According to r2SCAN+rVV10, cubic Ag(110) deposited on tetragonal ZnSiAs2(101) has a shortest distance across of 2.54 Å and an interface dipole of -0.572 eV. At the r2SCAN+rVV10 level, trigonal Ti6O(0001) deposited on cubic BN(111)B shows a shortest distance across of 2.05 Å and an interface dipole of -0.876 eV. At the r2SCAN+rVV10 level, tetragonal In(001) deposited on monoclinic Ag2SiS3(001) shows a shortest distance across of 2.82 Å and an interface dipole of -0.683 eV. According to r2SCAN+rVV10, R-3m Bi(01-12) on Fddd RuGa2(010), fit 2 has a shortest distance across of 2.84 Å and an interface dipole of -1.03 eV. According to r2SCAN+rVV10, cubic YZn(110) deposited on cubic HoNiSb(110) has a shortest distance across of 2.49 Å and an interface dipole of 0.106 eV. At the r2SCAN+rVV10 level, Fm-3m TiN(100) on F-43m ScAuSn(100) shows a shortest distance across of 2.23 Å and an interface dipole of -1.29 eV. According to r2SCAN+rVV10, R-3m PtCoO2(0001) on I41/amd BaCu2O2(100) has a shortest distance across of 2.05 Å and an interface dipole of 2.13 eV. At the r2SCAN+rVV10 level, tetragonal Ti5Se4(110) deposited on tetragonal AlInAs2(100) [zincblende (110)] shows a shortest distance across of 2.60 Å and an interface dipole of -0.956 eV. According to r2SCAN+rVV10, Fm-3m Au(111) on P6322 BaAl2O4(0001) has a shortest distance across of 2.50 Å and an interface dipole of 0.795 eV. According to r2SCAN+rVV10, hexagonal YB2(11-20) deposited on hexagonal CdSe(10-10) has a shortest distance across of 2.09 Å and an interface dipole of -1.64 eV. At the r2SCAN+rVV10 level, cubic TmIn3(100) deposited on cubic LiAlSi(110) shows a shortest distance across of 2.73 Å and an interface dipole of -0.0648 eV. According to r2SCAN+rVV10, tetragonal ZrSiO4(100) deposited on cubic Si(111) has a shortest distance across of 1.78 Å. At the r2SCAN+rVV10 level, cubic Au(111) deposited on orthorhombic SnWO4(100), lattice match 2 shows a shortest distance across of 2.45 Å and an interface dipole of 0.494 eV. At the r2SCAN+rVV10 level, tetragonal NbRu(101) deposited on tetragonal Ba3In2O6(001) shows a shortest distance across of 1.89 Å and an interface dipole of 1.61 eV. According to r2SCAN+rVV10, tetragonal Sn(110) deposited on monoclinic Y2SiO5(11-1), lattice match 2 has a shortest distance across of 2.13 Å and an interface dipole of 1.36 eV. According to r2SCAN+rVV10, hexagonal Be(10-10) deposited on tetragonal CuBS2(110) has a shortest distance across of 2.07 Å and an interface dipole of 0.137 eV. At the r2SCAN+rVV10 level, tetragonal ThOTe(001) deposited on cubic Si(100) shows a shortest distance across of 2.60 Å and an interface dipole of -0.229 eV. According to r2SCAN+rVV10, Pm-3m VRh3(100) on Cmce Bi2TeO6(010) has a shortest distance across of 1.73 Å and an interface dipole of -0.526 eV. According to r2SCAN+rVV10, cubic MgAg(100) deposited on tetragonal NiSi3P4(100) has a shortest distance across of 2.45 Å and an interface dipole of -1.51 eV. At the r2SCAN+rVV10 level, hexagonal Re(10-10) deposited on rhombohedral GaBO3(10-14) shows a shortest distance across of 2.11 Å and an interface dipole of -0.150 eV. At the r2SCAN+rVV10 level, cubic Au(110) deposited on rhombohedral Ge4As2Te7(0001) shows a shortest distance across of 2.68 Å and an interface dipole of 0.729 eV. At the r2SCAN+rVV10 level, W(100) [Pm-3n] deposited on tetragonal AgYTe2(001) shows a shortest distance across of 2.71 Å and an interface dipole of 0.933 eV. According to r2SCAN+rVV10, rhombohedral La4Ti3O12(10-14) deposited on cubic C(100) has a shortest distance across of 1.25 Å. According to r2SCAN+rVV10, cubic TmN(100) deposited on tetragonal Cu2ZnSnS4(001) has a shortest distance across of 1.96 Å.